{"formula": "OH-terminated amorphous SiO2 (4.1 OH nm⁻²)", "case": "trichloro(cyclopentadienyl)hafnium adsorbed on a full inhibitor layer of (dimethylamino)trimethylsilane (bound by SiMe3(NMe2) + H* → SiC3H9* + C2H7N; 2.8 per nm²), 1.45 nm² cell", "xc": "transition-state theory on HSE06-D3(BJ)//r²SCAN+rVV10", "remark": "not checked against measurements; one patch of a glass that a learned potential made; the slab has a lower form; with estimated vibrations", "common logarithm of k_des in s⁻¹ for the molecularly adsorbed species leaving intact at 150 °C": 11.3, "common logarithm of k_des in s⁻¹ for the molecularly adsorbed species leaving intact at 250 °C": 12.5}
{"formula": "bare Pt(111) slab", "case": "tetrakis(dimethylamido)hafnium adsorbed on a full inhibitor layer of butanethiol (bound by BuSH → C4H9S* + ½ H2; 5.4 per nm²), less one molecule per cell,, 1.67 nm² cell", "xc": "transition-state theory on rev-vdW-DF2//r²SCAN+rVV10", "remark": "not checked against measurements; with estimated vibrations", "common logarithm of k_des in s⁻¹ for the molecularly adsorbed species leaving intact at 150 °C": 12.2}
{"formula": "hydroxylated monoclinic ZrO2(-111), with 4.5 bridging OH per nm²", "case": "MoCl5 adsorbed on a full inhibitor layer of bis(dimethylamino)dimethylsilane (bound by SiMe2(NMe2)2 + H* → SiC4H12N* + C2H7N; 2.3 per nm²), 1.33 nm² cell", "xc": "transition-state theory on optB88-vdW//r²SCAN+rVV10", "remark": "not checked against measurements; the reference layer relaxed to a lower form; with estimated vibrations", "common logarithm of k_des in s⁻¹ for the molecularly adsorbed species leaving intact at 250 °C": 12.4}
{"formula": "amorphous Al2O3 with 7.2 OH per nm²", "case": "MoO2Cl2 adsorbed on a full inhibitor layer of isopropanol (bound by iPrOH + OH* → C3H7O* + H2O; 3.6 per nm²), 1.11 nm² cell", "xc": "transition-state theory on ωB97M-V//r²SCAN+rVV10", "remark": "not checked against measurements; one patch of a glass that a learned potential made; the slab has a lower form; with estimated vibrations", "common logarithm of k_des in s⁻¹ for the molecularly adsorbed species leaving intact at 250 °C": 12.2}
{"formula": "NH/TiN(111) (1 ML, adsorbed at the next-layer N sites)", "case": "H2 adsorbed, 0.93 nm² cell", "xc": "transition-state theory on r²SCAN+rVV10", "remark": "not checked against measurements", "common logarithm of k_des in s⁻¹ for the molecularly adsorbed species leaving intact at 350 °C": 13.0, "common logarithm of k_des in s⁻¹ for the molecularly adsorbed species leaving intact at 450 °C": 12.9}
{"formula": "Si(100) (2×1) reconstructed surface with every dimer atom capped by one H", "case": "TiBr4 adsorbed, 1.18 nm² cell", "xc": "transition-state theory on HSE06-D3(BJ)//r²SCAN+rVV10", "remark": "not checked against measurements", "common logarithm of k_des in s⁻¹ for the molecularly adsorbed species leaving intact at 150 °C": 10.2, "common logarithm of k_des in s⁻¹ for the molecularly adsorbed species leaving intact at 250 °C": 11.4, "common logarithm of k_des in s⁻¹ for the molecularly adsorbed species leaving intact at 350 °C": 12.3, "common logarithm of k_des in s⁻¹ for the molecularly adsorbed species leaving intact at 450 °C": 12.8}
{"formula": "bare Mo(110) slab", "case": "tricarbonyl(trimethylenemethane)ruthenium adsorbed on a full inhibitor layer of butanethiol (bound by BuSH → C4H9S* + ½ H2; 5.9 per nm²), less one molecule per cell,, 1.54 nm² cell", "xc": "transition-state theory on optB88-vdW//r²SCAN+rVV10", "remark": "not checked against measurements; with estimated vibrations", "common logarithm of k_des in s⁻¹ for the molecularly adsorbed species leaving intact at 150 °C": 12.3}
{"formula": "bare W(110) slab", "case": "bis(diethylamino)silane adsorbed on a full inhibitor layer of (dimethylamino)trimethylsilane (bound by SiMe3(NMe2) → SiC5H14N* + ½ H2; 2.0 per nm²), 1.48 nm² cell", "xc": "transition-state theory on r²SCAN+rVV10", "remark": "not checked against measurements; it binds more strongly between the inhibitors; rates may be too high at low temperature; with estimated vibrations", "common logarithm of k_des in s⁻¹ for the molecularly adsorbed species leaving intact at 150 °C": 12.6}
{"formula": "bare Cu(111) slab", "case": "trimethylaluminium adsorbed on a full inhibitor layer of acetic acid (bound by AcOH → C2H3O2* + ½ H2; 6.7 per nm²), 1.48 nm² cell", "xc": "transition-state theory on r²SCAN+rVV10", "remark": "not checked against measurements; with estimated vibrations", "common logarithm of k_des in s⁻¹ for the molecularly adsorbed species leaving intact at 150 °C": 12.7}
{"formula": "OH-terminated amorphous InGaZnO4 (6.9 OH nm⁻²)", "case": "tricarbonyl(trimethylenemethane)ruthenium adsorbed on a full inhibitor layer of butanethiol (bound by BuSH + OH* → C4H9S* + H2O; 5.2 per nm²), 1.16 nm² cell", "xc": "transition-state theory on optB88-vdW//r²SCAN+rVV10", "remark": "not checked against measurements; one patch of a glass that a learned potential made; the slab has a lower form; with estimated vibrations", "common logarithm of k_des in s⁻¹ for the molecularly adsorbed species leaving intact at 150 °C": 10.0, "common logarithm of k_des in s⁻¹ for the molecularly adsorbed species leaving intact at 250 °C": 11.5, "common logarithm of k_des in s⁻¹ for the molecularly adsorbed species leaving intact at 350 °C": 12.5}
{"formula": "bare Ru(0001) slab", "case": "tetrakis(ethylmethylamido)hafnium adsorbed on a full inhibitor layer of 3-hexyne (bound by hexyne → C6H9* + ½ H2; 3.2 per nm²), less one molecule per cell,, 1.57 nm² cell", "xc": "transition-state theory on optB88-vdW//r²SCAN+rVV10", "remark": "not checked against measurements; with estimated vibrations", "common logarithm of k_des in s⁻¹ for the molecularly adsorbed species leaving intact at 150 °C": 10.7, "common logarithm of k_des in s⁻¹ for the molecularly adsorbed species leaving intact at 250 °C": 12.6}
{"formula": "OH-terminated amorphous HfO2 (6.7 OH nm⁻²)", "case": "tetrakis(dimethylamido)hafnium adsorbed on a full inhibitor layer of butylamine (bound by BuNH2 + OH* → C4H10N* + H2O; 4.2 per nm²), 1.19 nm² cell", "xc": "transition-state theory on rev-vdW-DF2//r²SCAN+rVV10", "remark": "not checked against measurements; one patch of a glass that a learned potential made; with estimated vibrations", "common logarithm of k_des in s⁻¹ for the molecularly adsorbed species leaving intact at 150 °C": 12.8}
{"formula": "amorphous Si3N4 with 4.3 NH2 and 4.3 NH per nm²", "case": "tetrakis(dimethylamido)hafnium adsorbed on a full inhibitor layer of acetylacetone (enol) (bound by Hacac + NH2* → C5H7O2* + NH3; 3.4 per nm²), less one molecule per cell,, 1.16 nm² cell", "xc": "transition-state theory on ωB97M-V//r²SCAN+rVV10", "remark": "not checked against measurements; one patch of a glass that a learned potential made; the slab has a lower form; with estimated vibrations", "common logarithm of k_des in s⁻¹ for the molecularly adsorbed species leaving intact at 150 °C": 11.1}
{"formula": "OH-terminated amorphous Ta2O5 (4.7 OH nm⁻²)", "case": "MoCl5 adsorbed on a full inhibitor layer of butylphosphonic acid (bound by BuPO3H2 + OH* → PC4H10O3* + H2O; 4.7 per nm²), 1.27 nm² cell", "xc": "transition-state theory on rev-vdW-DF2//r²SCAN+rVV10", "remark": "not checked against measurements; one patch of a glass that a learned potential made; the slab has a lower form; with estimated vibrations", "common logarithm of k_des in s⁻¹ for the molecularly adsorbed species leaving intact at 250 °C": 12.7}